r2SCAN+rVV10 run on Si(100)(2×1)-F, one F atop each dimer atom, etch step (*Si)2(*SiF)Si• + SF6(g) → (*Si)2(*SiF)SiF + SF5(g) (the dangling bond taking F from SF6), 1.18 nm² supercell (remark: this method missed its lab check on barriers; semilocal DFT tends to lower or remove radicals' barriers) finished: activation barrier (from the adsorbed state) = 0.54 eV, transition-state energy (relative to the separated reactants) = 0.23 eV, overall barrier (largest rise from any state to a later one, desorption included) = 0.54 eV
r2SCAN+rVV10 run on silanol-terminated SiO2(101) in the α-cristobalite structure, αOH = 4.9 OH/nm² (single silanols only), reaction O-Hf(NEtMe)(OH)2* + H2O → O-Hf(OH)3* + HNEtMe (co-reactant's ligand exchange; following O-H* + Hf(NEtMe)4 → O-Hf(NEtMe)3* + HNEtMe and then O-Hf(NEtMe)3* + H2O → O-Hf(NEtMe)2(OH)* + HNEtMe and then O-Hf(NEtMe)2(OH)* + H2O → O-Hf(NEtMe)(OH)2* + HNEtMe; the grafted Hf is bonded to one O and one OH of the surface), 1.63 nm² supercell (remark: this method missed its lab check on barriers) finished: activation barrier (from the adsorbed state) = 0.17 eV, transition-state energy (relative to the separated reactants) = -0.59 eV, reverse barrier (from the adsorbed products) = 1.08 eV, overall barrier (largest rise from any state to a later one, desorption included) = 1.10 eV